trigonal AgGa2Pd2Sc (space group P-3m1) by r2SCAN => bulk modulus 121 GPa
BaCu4S4 (space group I4/m) by r2SCAN => width of hyperbolic range 0.00 eV, mean interband ε2 from 800 to 2500 nm 12
monoclinic GeSe4SnSr2 (space group P2/m) by r2SCAN+rVV10 => mean electron effective mass 0.27 electron masses
monoclinic C4I2K2N4Pt (space group P2_1/c) by r2SCAN => hole mass (along c) 0.82 m_e, hole mass (along b) 3.1 m_e
orthorhombic ClTe2U (space group Cmcm) by r2SCAN+rVV10 => nearest neighbours (Te–Te) 2.80 Å, nearest neighbours (U–Cl) 2.89 Å
MgVPd2 (space group P4/mmm) by r2SCAN => nearest neighbours (V–Pd) 2.72 Å, nearest neighbours (Mg–Pd) 2.76 Å
rhombohedral Mg2SbSe (space group R-3m) by r2SCAN => volume 22.9 Å³ per atom
MgCoZn11 (space group C2/m) by r2SCAN (remark: metallic, and in good metals electrons carry most of the heat) => bulk over shear modulus 3.10, longitudinal sound speed 4.29 km/s, transverse sound speed 2.04 km/s, mean sound speed 2.29 km/s, Debye temperature 280 K, minimum lattice thermal conductivity 0.78 W/(m K)
Ba2PtSbN (space group P4/mmm) by r2SCAN+rVV10 => reflectance (450 nm) 35 %, reflectance (550 nm) 46 %, reflectance (633 nm) 46 %, reflectance (650 nm) 45 %
orthorhombic Fe2NiPt5 (space group Pbam) by r2SCAN => site moments (Fe) 3.51 μB, site moments (Ni) 1.02 μB
tetragonal F4Na2Sr (space group I4_1/amd) by r2SCAN => calculated band gap 7.04 eV
tetragonal Ag4Au5Zn (space group P4/mmm) by r2SCAN => resistivity times mean free path along worst axis 12.3 ×10⁻¹⁶ Ω m²
monoclinic CeLaNa2O12Ti4 (space group C2) by HSE06 => calculated band gap 2.16 eV
monoclinic HfRb2S6Sc2 (space group C2/m) by r2SCAN+rVV10 shifted to the HSE06 gap => refractive index at 589 nm (perpendicular to the ab plane) 2.27, refractive index at 589 nm (along a) 2.52, refractive index at 589 nm (along b) 2.52
β-CeF4K by r2SCAN+U => electrons per atom (filled shells, F 2p) 5.6, band centre from the valence band top (filled shells, F 2p) -5.26 eV
orthorhombic plumbic oxide (space group Pnma) by HSE06 + spin-orbit coupling => mean electron effective mass 0.13 electron masses
monoclinic Ag2Au8Nb (space group C2/m) by r2SCAN => mean Bader basin volume (Nb) 13.2 Å³, mean Bader basin volume (Ag) 15.6 Å³, mean Bader basin volume (Au) 18.4 Å³
cubic Nb3Te (space group Pm-3n) by r2SCAN => states at the Fermi level 0.51 per eV per atom
triclinic C15H16O5 (space group P-1) by r2SCAN+rVV10 => mean Bader basin volume (C) 8.6 Å³, mean Bader basin volume (H) 6.5 Å³, mean Bader basin volume (O) 15.7 Å³
monoclinic O47W17 (space group P2/m) by r2SCAN+U => nearest neighbours (W–O) 1.78 Å
orthorhombic CaGaGeY (space group Amm2) by r2SCAN (remark: metallic, and in good metals electrons carry most of the heat) => bulk over shear modulus 1.38, longitudinal sound speed 5.13 km/s, transverse sound speed 3.11 km/s, mean sound speed 3.44 km/s, Debye temperature 355 K, minimum lattice thermal conductivity 0.76 W/(m K)
rhombohedral Ba4O12Ru3Ti (space group R-3m) by r2SCAN => bulk over shear modulus 2.30, longitudinal sound speed 5.60 km/s, transverse sound speed 2.94 km/s, mean sound speed 3.28 km/s, Debye temperature 411 K, minimum lattice thermal conductivity 1.1 W/(m K)
triclinic AtFHg (space group P-1) by r2SCAN shifted to the HSE06 gap + spin-orbit coupling => refractive index at long wavelengths 2.56, electronic permittivity 6.57, refractive index at 589 nm 2.59, birefringence at long wavelengths 0.941, birefringence at 589 nm 1.141, onset of direct absorption at 1 per μm 0.88 eV
orthorhombic CaGaRhZn2 (space group Imm2) by r2SCAN => width of hyperbolic range 0.00 eV, mean interband ε2 from 800 to 2500 nm 40
tetragonal Ca2Mg2Sr (space group P4/mbm) by r2SCAN => quadrupole coupling size (Ca) 1.22 MHz, highest NQR line (Ca) 0.248 MHz, field gradient Vzz (Mg) 0.65 ×10²¹ V/m², field gradient's asymmetry (Mg) 0.92, quadrupole coupling size (Mg) 3.12 MHz, highest NQR line (Mg) 0.836 MHz
tetragonal ErO8P2Tb (space group I-4m2) by r2SCAN => electron mass (in the ab plane) 1.5 m_e, electron mass (along c) 2.0 m_e
KNaPuBr6 (space group P-31c) by r2SCAN+rVV10 => net magnetic moment 0.44 μB per atom
monoclinic C6H12ClNO2 (space group P2_1) by HSE06 => calculated band gap 6.60 eV
orthorhombic Ba3Cu11 (space group Immm) by r2SCAN => permittivity at 633 nm (ε1) -6.3, permittivity at 633 nm (ε2) 13
Na2Ba2SrAl4F20 (space group P21/c) by r2SCAN => bulk modulus 67 GPa
monoclinic Cl3FH2K6 (space group C2/m) by r2SCAN+rVV10 => formation energy -1.72 eV per atom
Cu2(PO4)F (space group C2/c) by r2SCAN => Curie Weiss temperature -60 K